* a-InGaZnO (In:Ga:Zn = 3:1:1), O atom (neighbours Zn at 1.96 Å (which has 4 O), In at 2.13 Å (6 O), In at 2.13 Å (6 O), In at 2.18 Å (6 O)), undefected host, quenched structure no. 6, broadening width 1 eV, energies corrected to reproduce the experimental peak in ZnO: r2SCAN with a full core hole (remark: such values missed their lab check; a learned potential made the glass) O K-edge absorption onset at a cross section of 0.25 Mb 532.00 eV, centroid energy of the O K-edge absorption spectrum between 528 and 548 eV 538.53 eV, energy of the 1st of 2 peaks in the oxygen K-edge X-ray absorption spectrum 533.7 eV, E_peak (O K-edge XAS, 2nd of 2 peaks) 538.4 eV
* a-InGaZnO (In:Ga:Zn = 10:1:1), O atom (of a hydroxyl; neighbours Zn at 2.05 Å (which has 5 O), In at 2.26 Å (6 O), In at 2.27 Å (6 O); H at 0.968 Å; 0.97 Å from the defect) at interstitial H (charge +1; as a hydroxyl; nearest metals Zn at 2.5 Å, In at 2.7 Å, In at 2.8 Å, In at 2.8 Å and In at 3.4 Å), 1 eV smearing, energy calibration from the experimental ZnO peak position: r2SCAN with half a core hole (remark: such values missed their lab check; a learned potential made the glass) O K-edge absorption onset at a cross section of 0.25 Mb 533.68 eV, centroid energy of the O K-edge absorption spectrum between 528 and 548 eV 539.88 eV, energy of the 1st of 2 peaks in the oxygen K-edge X-ray absorption spectrum 536.7 eV, E_peak (O K-edge XAS, 2nd of 2 peaks) 539.9 eV
* a-InGaZnO (In:Ga:Zn = 3:2:1), O atom (neighbours Ga at 1.82 Å (which has 4 O), Zn at 2.05 Å (4 O), Zn at 2.12 Å (5 O), In at 2.18 Å (5 O); 2.57 Å from the defect) at an O vacancy (charge 0; the missing O was bonded to 2 In and 1 Ga; nearest metals In at 1.7 Å, In at 1.8 Å, Ga at 2.4 Å, In at 3.0 Å and Ga at 3.4 Å), 1 eV smearing, energy calibration from the experimental ZnO peak position: r2SCAN with half a core hole (remark: such values missed their lab check; a learned potential made the glass) O K-edge absorption onset at a cross section of 0.25 Mb 531.94 eV, centroid energy of the O K-edge absorption spectrum between 528 and 548 eV 538.84 eV, energy of the 1st of 2 peaks in the oxygen K-edge X-ray absorption spectrum 537.7 eV, E_peak (O K-edge XAS, 2nd of 2 peaks) 545.2 eV
* non-crystalline Ga-Zn oxide of metal composition Ga:Zn = 5:1, O atom (neighbours Ga at 1.82 Å (which has 4 O), Ga at 1.85 Å (4 O), Zn at 2.05 Å (5 O)), undefected host, quenched structure no. 2, broadening width 1 eV, energies corrected to reproduce the experimental peak in ZnO: r2SCAN with half a core hole (remark: such values missed their lab check; a learned potential made the glass) O K-edge absorption onset at a cross section of 0.25 Mb 532.83 eV, centroid energy of the O K-edge absorption spectrum between 528 and 548 eV 539.01 eV, energy of the 1st of 2 peaks in the oxygen K-edge X-ray absorption spectrum 536.9 eV, E_peak (O K-edge XAS, 2nd of 2 peaks) 543.5 eV
* a-InGaZnO (In:Ga:Zn = 4:1:1), O atom (neighbours In at 2.14 Å (which has 5 O), In at 2.20 Å (6 O), In at 2.26 Å (6 O), In at 2.27 Å (5 O); 3.6 Å from the defect) at an O vacancy (charge +2; the missing O was bonded to 3 In; nearest metals In at 2.3 Å, In at 2.4 Å, In at 2.8 Å, In at 3.6 Å and In at 3.6 Å), 1 eV smearing, energy calibration from the experimental ZnO peak position: r2SCAN with half a core hole (remark: such values missed their lab check; a learned potential made the glass; includes a lasting rearrangement of the glass) O K-edge absorption onset at a cross section of 0.25 Mb 531.18 eV, centroid energy of the O K-edge absorption spectrum between 528 and 548 eV 538.01 eV, energy of the 1st of 2 peaks in the oxygen K-edge X-ray absorption spectrum 532.8 eV, E_peak (O K-edge XAS, 2nd of 2 peaks) 537.5 eV
* non-crystalline In-Zn oxide of metal composition In:Zn = 1:5, O atom (neighbours Zn at 2.00 Å (which has 5 O), Zn at 2.02 Å (5 O), Zn at 2.06 Å (4 O), Zn at 2.17 Å (5 O), In at 2.17 Å (6 O)), undefected host, quenched structure no. 3, broadening width 1 eV, energies corrected to reproduce the experimental peak in ZnO: r2SCAN with half a core hole (remark: such values missed their lab check; a learned potential made the glass) O K-edge absorption onset at a cross section of 0.25 Mb 531.85 eV, centroid energy of the O K-edge absorption spectrum between 528 and 548 eV 539.18 eV, energy of the 1st of 2 peaks in the oxygen K-edge X-ray absorption spectrum 533.8 eV, E_peak (O K-edge XAS, 2nd of 2 peaks) 539.5 eV
* a-InGaZnO (In:Ga:Zn = 2:1:3), mean spectrum of 8 random O atoms, undefected host, quenched structure no. 5, broadening width 1 eV, energies corrected to reproduce the experimental peak in ZnO: r2SCAN with a full core hole (remark: such values missed their lab check; a learned potential made the glass) O K-edge absorption onset at a cross section of 0.25 Mb 532.12 eV, centroid energy of the O K-edge absorption spectrum between 528 and 548 eV 538.55 eV, energy of the absorption maximum in the single-peaked O K-edge spectrum 534.4 eV
* non-crystalline In-Ga oxide of metal composition In:Ga = 1:2, O atom (neighbours Ga at 1.82 Å (which has 4 O), Ga at 1.88 Å (4 O), In at 2.12 Å (5 O)), undefected host, quenched structure no. 1, broadening width 1 eV, energies corrected to reproduce the experimental peak in ZnO: r2SCAN with a full core hole (remark: such values missed their lab check; a learned potential made the glass) O K-edge absorption onset at a cross section of 0.25 Mb 532.77 eV, centroid energy of the O K-edge absorption spectrum between 528 and 548 eV 538.79 eV, energy of the 1st of 2 peaks in the oxygen K-edge X-ray absorption spectrum 534.1 eV, E_peak (O K-edge XAS, 2nd of 2 peaks) 537.9 eV